Within rev-vdW-DF2, MoOCp adsorbed on Mo(111) (remark: this method missed its lab check) is found to have a formation energy (against Mo(s), CH4(g), H2O(g) and H2(g)) of 2.26 eV.

Interstitial H in alpha-quartz SiO2 in P3221 (charge -1) was studied in r²SCAN (remark: such values missed their lab check; the frozen core may make Si's shifts 10 to 20% too large), where its initial-state Si 2p binding-energy shift from the perfect crystal (one atom 1.5 Å from the defect's centre) equals -2.03 eV, its initial-state Si 2p binding-energy shift from the perfect crystal (one atom 2.7 Å from the defect's centre) equals -1.17 eV, its initial-state Si 2p binding-energy shift from the perfect crystal (one atom 2.8 Å from the defect's centre) equals -1.16 eV, its initial-state Si 2p binding-energy shift from the perfect crystal (one atom 3.0 Å from the defect's centre) equals -0.66 eV, its initial-state Si 2p binding-energy shift from the perfect crystal (one atom 3.1 Å from the defect's centre) equals -0.73 eV and its initial-state Si 2p binding-energy shift from the perfect crystal (one atom 3.3 Å from the defect's centre) equals -0.71 eV.

Within RPBE, a periodically ordered alloy containing 1 As_Si per 32 Si lattice sites in silicon in Fd-3m (I-43m Si31As cell, zero net charge, (111)[11-2] shear deformation with all other strains free to relax) (remark: not checked against measurements; earlier instabilities weren't tested) is found to have an ideal shear strength (first peak of the true stress) of 7.50 GPa, an engineering shear strain at the peak stress of 28 % and a change in the ideal shear strength from the pure host's of -3.9 %.

Within PBE0-D3(BJ)//ωB97X-D3(BJ), the formation of the SiFBr2⁺/I⁻ ion pair in electron collisions with free SiFBr2I molecules (remark: not checked against measurements) is found to have a thermochemical threshold energy at 0 K of 8.10 eV.

Within r2SCAN-D4//PBE0-D3(BJ), the gas-phase reaction TiCp(OMe)3 → TiCpH(OMe)2 + HCHO (remark: not checked against measurements) is found to have a reaction enthalpy at 298 K of 226.0 kJ/mol.

Within r²SCAN, a Zn atom (neighbours O at 1.95, 2.07, 2.09 and 2.11 Å; nearest metal Zn at 2.75 Å; 2.35 Å from the defect) at an O vacancy (charge +1; the missing O was bonded to 2 In, 1 Ga and 1 Zn; nearest metals In at 1.9 Å, Zn at 2.3 Å, In at 2.8 Å, Ga at 3.3 Å and Ga at 3.4 Å) in a-InGaZnO4 obtained at a quenching rate of 270 K ps⁻¹ (remark: a learned potential made the glass; it may ionize in a larger cell; this form is never the stable one in HSE06) is found to have a net s spin on the atom (in its PAW sphere) of 0.010 electrons, a net p spin on the atom (in its PAW sphere) of 0.008 electrons and a net d spin on the atom (in its PAW sphere) of 0.006 electrons.

Within transition-state theory on r2SCAN+rVV10, a single Ag adatom at a close-packed step of W(110) (remark: this method missed its lab check on barriers; the slab's magnetism may be an artefact) is found to have a rate per path of hopping along the step's foot (25 °C) of 1.3e+08 s⁻¹, a rate per path of hopping along the step's foot (100 °C) of 8e+08 s⁻¹, a rate per path of hopping along the step's foot (250 °C) of 6.5e+09 s⁻¹ and a rate per path of hopping along the step's foot (400 °C) of 2.1e+10 s⁻¹.

Within ωB97M-V//r2SCAN+rVV10 with a CCSD(T) cluster correction, the reaction H2(g) + Cl* → H* + HCl(g) (exchange with a surface group; the two bonds swap partners) at a surface Si atom on Si0.5Ge0.5(001) 2×1, Cl-covered, strained to Si, −2.0% (lateral cell area of 2.36 nm²) (remark: not checked against measurements; one random arrangement of the alloy) is found to have an adsorption energy before reaction (negative if bound) of -0.04 eV, a reaction energy (from the separated reactants to the separated products) of 0.69 eV, a reaction energy (from the separated reactants to the adsorbed products, before desorption) of 0.52 eV and a desorption energy of the gaseous product of 0.17 eV.

Within RPBE//rev-vdW-DF2, surface decomposition of CH2NCH2* to CH2NCH* + H* on the Si termination of tetragonal-phase WSi2(112) is found to have an activation barrier from the adsorbed reactant of 1.29 eV.

Within r2SCAN+rVV10, the reaction MoCl5 → MoCl4* + Cl* at a full inhibitor layer of 3-hexyne (bound by hexyne + H* → C6H11*; 2.5 per nm²) on amorphous HfO2 with 6.7 OH per nm² (1.19 nm² cell) (remark: not checked against measurements; an unconfirmed saddle; includes a rearrangement of the surface; one patch of a glass that a learned potential made; the adsorbed precursor is ionized, so this holds only at about one per cell) is found to have an activation barrier (from the adsorbed state) of 0.94 eV.

nonpolar layered hexagonal AlN in which the layers are held flat and boron substitutes for 16.7% of the cations by filling neighboring basal layers in sequence (Al40B8N48 periodic cell, no epitaxial constraint, relaxed lattice) was studied in PBEsol (remark: not checked against measurements), where its lattice constant a equals 3.200 Å and its lattice constant c equals 4.395 Å.

an anatase cell of 8 TiO2 units with scandium replacing 1 of the titanium atoms and 1 Li in the interstices (stress-free, lowest-energy arrangement identified) was studied in LDA (remark: the same calculation in r2SCAN+rVV10 missed its lab check; these methods wrongly put other TiO2 phases below rutile), where its energy relative to the rutile phase equals -59.5 meV per formula unit.